Computed values

HSE06 ΔSCF on r2SCAN+rVV10 geometries gives a surface Zn atom (bonded to 3 O, and to O of the adsorbate; 1.2 Å below the adsorbate-free surface's top heavy atom) beside the adsorbed product of the step O-InMe(dmp)* + H2O → O-In(OH)(dmp)* + CH4 (earlier: InMe2(dmp) binds at O-H and loses Me as CH4; dmp = 3-dimethylaminopropyl) on hydroxylated (0001) surface of wurtzite ZnO with 5.6 bridging OH groups per nm² (surface concentration Γ = 0.92 nm⁻²) (remark: its lab check passed, but had no case like this; the slab has an unscreened polarization field; the slab's own field lowers the top's lines by roughly 0.2 eV against the substrate's; its calibration, in a metal, may not carry over; the product may have lower forms) a Zn 2p3/2 core-level binding energy (CLBE, from the surface's pre-adsorption vacuum level, aligned to one measured peak) of 1024.15 eV.

r2SCAN ΔSCF on r2SCAN+rVV10 geometries predicts that a surface Zn atom (bonded to 3 O, and to O of the adsorbate; 0.8 Å below the adsorbate-free surface's top heavy atom) beside the adsorbed product of the step O-Sn(OMe)3* + H2O → O-Sn(OH)(OMe)2* + MeOH (earlier: Sn(OMe)4 monomer binds at O-H and loses OMe as MeOH) on amorphous InGaZnO$_{4}$ with a surface OH density of 6.9 nm⁻² (surface concentration Γ = 0.86 nm⁻²) (remark: its lab check passed, but had no case like this; one small patch, and a learned potential made the glass; the surface is metastable, as it has a lower form; its calibration, in a metal, may not carry over; the product may have lower forms) has a Zn 2p3/2 core-level binding energy (CLBE, from the surface's pre-adsorption vacuum level, aligned to one measured peak) of 1026.40 eV.

PBEsol ΔSCF on r2SCAN+rVV10 geometries predicts that a surface Zn atom (bonded to 3 S, and to Br of the adsorbate; 2.0 Å below the adsorbate-free surface's top heavy atom) beside reacted HBr (split into Br (on Zn) and H (on S)) on zinc-blende ZnS(110) with 1 H$_{2}$S per top Zn (⅓ dissociated into SH and H) (surface concentration Γ = 0.82 nm⁻²) (remark: its lab check passed, but had no case like this; the surface is metastable, as it has a lower form; its calibration, in a metal, may not carry over; other products may be lower) has a Zn 2p3/2 core-level binding energy (CLBE, from the surface's pre-adsorption vacuum level, aligned to one measured peak) of 1026.35 eV.

r2SCAN ΔSCF on r2SCAN+rVV10 geometries gives a Zn atom (bonded to 2 C, and to 2 Ru of the surface) of intact adsorbed ZnMe2 on clean Ru(0001) (surface concentration Γ = 0.99 nm⁻²) (remark: its lab check passed, but had no case like this; its calibration, in a metal, may not carry over; at best metastable, as a reacted form is lower) a Zn 2p3/2 core-level binding energy relative to E$_{F}$ (calibrated against one experimental peak) of 1021.40 eV.